Calculated properties

| formula | case | functional | remark | result |
|---|---|---|---|---|
| CHCHCHCHC(ads) → CCHCHCHC(ads) + H(ads) on the Ru(10-11) surface | - | harmonic transition-state theory on r2SCAN+rVV10//rev-vdW-DF2 | the same calculation in rev-vdW-DF2 missed its lab check on barriers | lg(k_fwd/s⁻¹) at 200 °C 10.0; lg(k_fwd/s⁻¹) at 300 °C 10.6; lg(k_fwd/s⁻¹) at 400 °C 11.1; log10 of the reverse reaction rate per site in s⁻¹ at unit coverages and 300 °C 6.6 |
| dissociation step Si2H6(a) → 2 SiH3(a) on IrSi(011) with an outermost Si layer (cell edges b < a < c) | - | harmonic transition-state theory on RPBE//rev-vdW-DF2 | it probably has a faster way to split; only an estimate, as no saddle converged; further bonds break past the saddle; the reactant is unbound in this method, so this means little | lg(k_fwd/s⁻¹) at 200 °C 4.5; lg(k_fwd/s⁻¹) at 300 °C 5.7; lg(k_fwd/s⁻¹) at 400 °C 6.6 |
| SiI2CH3(ads) → CH3(ads) + SiI2(ads) on TaSi2(10-12) with Si termination | - | harmonic transition-state theory on r2SCAN+rVV10//rev-vdW-DF2 | the same calculation in rev-vdW-DF2 missed its lab check on barriers | lg(k_fwd/s⁻¹) at 200 °C 1.8; lg(k_fwd/s⁻¹) at 300 °C 3.6; lg(k_fwd/s⁻¹) at 400 °C 5.0; log10 of the reverse reaction rate per site in s⁻¹ at unit coverages and 300 °C 4.1 |
| reaction Rh(cod)(Cp)* + O* → Rh(cyclo[CCHCHCHCH])(cod)* + OH* on Rh(211) | cod: 1,5-cyclooctadiene | harmonic transition-state theory on r2SCAN+rVV10//rev-vdW-DF2 | the same calculation in rev-vdW-DF2 missed its lab check on barriers; the slab's lower magnetic state isn't used | log10 of the forward rate constant in s⁻¹ at 200 °C, per site at unit coverages 1.5; log10 of the forward rate constant in s⁻¹ at 300 °C, per site at unit coverages 3.7; log10 of the forward rate constant in s⁻¹ at 400 °C, per site at unit coverages 5.2; log10 of the reverse reaction rate per site in s⁻¹ at unit coverages and 300 °C -8.3 |
| reaction Al(CH3CH(CH2)CH3)2(N(CH3)2)* → Al(CH3CH(CH2)CH3)(N(CH3)2)* + CH3CH(CH2)CH3* on Al-terminated Al3Ti(110) | - | harmonic transition-state theory on RPBE//rev-vdW-DF2 | - | lg(k_fwd/s⁻¹) at 200 °C 10.7; lg(k_fwd/s⁻¹) at 300 °C 11.0; lg(k_fwd/s⁻¹) at 400 °C 11.2; log10 of the reverse reaction rate per site in s⁻¹ at unit coverages and 300 °C 5.4; log10 of the reactive uptake coefficient per gas-surface collision at T = 300 °C -7.1 |
| CHOH(ads) → COH(ads) + H(ads) on the Cu(111) surface | - | harmonic transition-state theory on RPBE//rev-vdW-DF2 | - | lg(k_fwd/s⁻¹) at 200 °C 5.8; lg(k_fwd/s⁻¹) at 300 °C 7.1; lg(k_fwd/s⁻¹) at 400 °C 8.0; log10 of the reverse reaction rate per site in s⁻¹ at unit coverages and 300 °C 8.0 |
| loss of N(CH3)3 from surface-bound AlH2(N(CH3)3), giving AlH2* + N(CH3)3*, on Al/Co-terminated CoAl(110) | - | harmonic transition-state theory on r2SCAN+rVV10//rev-vdW-DF2 | the same calculation in rev-vdW-DF2 missed its lab check on barriers; the slab's lower magnetic state isn't used | lg(k_fwd/s⁻¹) at 200 °C 3.0; lg(k_fwd/s⁻¹) at 300 °C 4.8; lg(k_fwd/s⁻¹) at 400 °C 6.1; log10 of the reverse reaction rate per site in s⁻¹ at unit coverages and 300 °C 9.2 |
| H transfer to the surface, BH2OC(CH3)(CHC(CH3)(O))* → BHOC(CH3)(CHC(CH3)(O))* + H*, on Ir(111) | - | harmonic transition-state theory on optB88-vdW//rev-vdW-DF2 | the same calculation in rev-vdW-DF2 missed its lab check on barriers; the barrier may be far too high, as the path may not begin at the reactant's lowest pose; an earlier saddle may be higher | lg(k_fwd/s⁻¹) at 200 °C 10.0; lg(k_fwd/s⁻¹) at 300 °C 10.5; lg(k_fwd/s⁻¹) at 400 °C 10.9; log10 of the reverse reaction rate per site in s⁻¹ at unit coverages and 300 °C 8.8; log10 of the reactive uptake coefficient per gas-surface collision at T = 300 °C 0.0 |
| reaction Mo(C6H6)2* → Mo(cyclo[CCHCHCHCHCH])(C6H6)* + H* on Mo(110) precovered with 11.4 O per nm² | surface cell area 1.75 nm² | harmonic transition-state theory on rev-vdW-DF2 | this method missed its lab check on clean surfaces' barriers; includes a transfer of charge that depends on the cell, and is probably overstated; the layer has a lower arrangement that the search missed; the barrier may be too high, as the path starts above the reactants' lowest state; the layer rearranges into a higher form than its reference, and a lower one may exist | lg(k_fwd/s⁻¹) at 200 °C 1.0; lg(k_fwd/s⁻¹) at 300 °C 3.1; lg(k_fwd/s⁻¹) at 400 °C 4.5 |
| the reaction SiCl3OC(CH3)(CHC(CH3)(O))* → SiCl2OC(CH3)(CHC(CH3)(O))* + Cl* on Si-terminated MnP-type RhSi(011) (axes b < a < c) | - | harmonic transition-state theory on r2SCAN+rVV10//rev-vdW-DF2 | the same calculation in rev-vdW-DF2 missed its lab check on barriers; a lower, chelated state may have been missed | lg(k_fwd/s⁻¹) at 200 °C 2.4; lg(k_fwd/s⁻¹) at 300 °C 4.1; lg(k_fwd/s⁻¹) at 400 °C 5.3 |
| the reaction NH2* → NH* + H* on Si-terminated NiSi2(111) | - | harmonic transition-state theory on r2SCAN+rVV10//rev-vdW-DF2 | the same calculation in rev-vdW-DF2 missed its lab check on barriers | lg(k_fwd/s⁻¹) at 200 °C -5.1; lg(k_fwd/s⁻¹) at 300 °C -2.1; lg(k_fwd/s⁻¹) at 400 °C 0.0; log10 of the reverse reaction rate per site in s⁻¹ at unit coverages and 300 °C 7.5 |
| the reaction C2H5* → C2H4* + H* on Si-terminated tetragonal MoSi2(112) | - | harmonic transition-state theory on RPBE//rev-vdW-DF2 | - | lg(k_fwd/s⁻¹) at 200 °C -6.2; lg(k_fwd/s⁻¹) at 300 °C -2.8; lg(k_fwd/s⁻¹) at 400 °C -0.5; log10 of the reverse reaction rate per site in s⁻¹ at unit coverages and 300 °C 1.4 |
| the reaction AlCl2* → AlCl* + Cl* on Co(0001) | - | harmonic transition-state theory on r2SCAN+rVV10//rev-vdW-DF2 | the same calculation in rev-vdW-DF2 missed its lab check on barriers | lg(k_fwd/s⁻¹) at 200 °C 12.3; lg(k_fwd/s⁻¹) at 300 °C 12.3; lg(k_fwd/s⁻¹) at 400 °C 12.3; log10 of the reverse reaction rate per site in s⁻¹ at unit coverages and 300 °C 9.1 |
| Mo(NH2)F2* → Mo(HF)(NH)F* on the Mo/N-terminated β-Mo2N(001) surface | - | harmonic transition-state theory on r2SCAN+rVV10//rev-vdW-DF2 | the same calculation in rev-vdW-DF2 missed its lab check on barriers | lg(k_fwd/s⁻¹) at 200 °C -3.7; lg(k_fwd/s⁻¹) at 300 °C -0.7; lg(k_fwd/s⁻¹) at 400 °C 1.4; lg(k_rev/s⁻¹) at 300 °C 10.5 |
| the reaction SiF2I2* → SiFI2* + F* on Si-terminated CoSi2(111) | - | harmonic transition-state theory on r2SCAN+rVV10//rev-vdW-DF2 | the same calculation in rev-vdW-DF2 missed its lab check on barriers; the path may rise further; only an estimate, as no saddle converged | lg(k_fwd/s⁻¹) at 200 °C 2.2; lg(k_fwd/s⁻¹) at 300 °C 4.0; lg(k_fwd/s⁻¹) at 400 °C 5.3; log10 of the reverse reaction rate per site in s⁻¹ at unit coverages and 300 °C -3.0; log10 of the reactive uptake coefficient per gas-surface collision at T = 300 °C -9.1 |
| decomposition of adsorbed SiClOCH(CH2N(CH3)2)(CH3) to adsorbed dmap and SiCl on Ni-terminated δ-phase Ni2Si(100) (lattice parameters b < a < c) | dmap: 1-dimethylamino-2-propoxide | harmonic transition-state theory on r2SCAN+rVV10//rev-vdW-DF2 | the same calculation in rev-vdW-DF2 missed its lab check on barriers; the barrier may be far too high, as the path may not begin at the reactant's lowest pose | lg(k_fwd/s⁻¹) at 200 °C 1.8; lg(k_fwd/s⁻¹) at 300 °C 3.6; lg(k_fwd/s⁻¹) at 400 °C 4.9; log10 of the reverse reaction rate per site in s⁻¹ at unit coverages and 300 °C 7.6 |
| surface reaction C2H4_ads → CH2CH_ads + H_ads on Al3Sc(111), Al/Sc termination | - | harmonic transition-state theory on r2SCAN+rVV10//rev-vdW-DF2 | the same calculation in rev-vdW-DF2 missed its lab check on barriers | lg(k_fwd/s⁻¹) at 200 °C 2.8; lg(k_fwd/s⁻¹) at 300 °C 4.6; lg(k_fwd/s⁻¹) at 400 °C 5.9; log10 of the reverse reaction rate per site in s⁻¹ at unit coverages and 300 °C 5.2; log10 of the reactive uptake coefficient per gas-surface collision at T = 300 °C -2.3 |
| the reaction SiBrCl* → SiCl* + Br* on Si-terminated C54-TiSi2(111) | - | harmonic transition-state theory on optB88-vdW//rev-vdW-DF2 | the same calculation in rev-vdW-DF2 missed its lab check on barriers; the saddle has no imaginary mode on a rigid slab; the saddle is mainly another motion than the bond's breaking | lg(k_fwd/s⁻¹) at 200 °C 7.4; lg(k_fwd/s⁻¹) at 300 °C 8.4; lg(k_fwd/s⁻¹) at 400 °C 9.0; log10 of the reverse reaction rate per site in s⁻¹ at unit coverages and 300 °C 9.3 |
| surface step TiH(CH3)Cl2* + H* → Ti(CH3)Cl2* + H2* on γ-TiAl(110) terminated by Al | - | harmonic transition-state theory on RPBE//rev-vdW-DF2 | the saddle is only one stage's, and another may be higher; DFT didn't follow the whole path | log10 of the forward rate constant in s⁻¹ at 200 °C, per site at unit coverages -1.4; log10 of the forward rate constant in s⁻¹ at 300 °C, per site at unit coverages 1.2; log10 of the forward rate constant in s⁻¹ at 400 °C, per site at unit coverages 3.1 |
| cyclo[CH(O)CH2CH2CHCHCH]_ads → cyclo[CCHCH(O)CH2CH2CH]_ads + H_ads at the tungsten (110) surface | - | harmonic transition-state theory on rev-vdW-DF2 | this method missed its lab check on barriers | lg(k_fwd/s⁻¹) at 200 °C 10.0; lg(k_fwd/s⁻¹) at 300 °C 10.6; lg(k_fwd/s⁻¹) at 400 °C 11.0; log10 of the reverse reaction rate per site in s⁻¹ at unit coverages and 300 °C 4.4 |
| C6* (chain) → CCCC* + C2* on Co/Si-terminated CoSi(100) | chain-C6: a chain of bare carbon atoms | harmonic transition-state theory on r2SCAN+rVV10//rev-vdW-DF2 | the same calculation in rev-vdW-DF2 missed its lab check on barriers; the barrier may be far too high, as the path may not begin at the reactant's lowest pose; the slab's lower magnetic state isn't used | lg(k_fwd/s⁻¹) at 200 °C 3.8; lg(k_fwd/s⁻¹) at 300 °C 5.2; lg(k_fwd/s⁻¹) at 400 °C 6.3; log10 of the reverse reaction rate per site in s⁻¹ at unit coverages and 300 °C 8.4 |
| reaction Al(CH3)3* → Al(CH3)2* + CH3* on Al/Ni-terminated NiAl(110) precovered with 4.3 CO per nm² | surface cell area 0.94 nm² | harmonic transition-state theory on r2SCAN+rVV10//rev-vdW-DF2 | the same calculation in rev-vdW-DF2 missed its lab check on clean surfaces' barriers; may be too fast, as any rise to the separated fragments isn't counted | lg(k_fwd/s⁻¹) at 200 °C 11.5; lg(k_fwd/s⁻¹) at 300 °C 11.8; lg(k_fwd/s⁻¹) at 400 °C 11.9; log10 of the reactive sticking probability at 300 °C, assuming no blocking by the layer 0.0 |
| reaction Hf(HN(CH3)2)(N(CH3)2)2(NH)* → Hf(N(CH3)2)2(NH)* + HN(CH3)2* on Hf/N-terminated HfN(100) | - | harmonic transition-state theory on RPBE//rev-vdW-DF2 | the program warned about an electronic state | lg(k_fwd/s⁻¹) at 200 °C -0.7; lg(k_fwd/s⁻¹) at 300 °C 1.7; lg(k_fwd/s⁻¹) at 400 °C 3.4; log10 of the reverse reaction rate per site in s⁻¹ at unit coverages and 300 °C 2.9 |
| the reaction CHNH2* → NH2* + CH* on Al-terminated θ-CuAl2(001) | - | harmonic transition-state theory on r2SCAN+rVV10//rev-vdW-DF2 | the same calculation in rev-vdW-DF2 missed its lab check on barriers | lg(k_fwd/s⁻¹) at 200 °C 1.8; lg(k_fwd/s⁻¹) at 300 °C 4.0; lg(k_fwd/s⁻¹) at 400 °C 5.5; log10 of the reverse reaction rate per site in s⁻¹ at unit coverages and 300 °C -5.6 |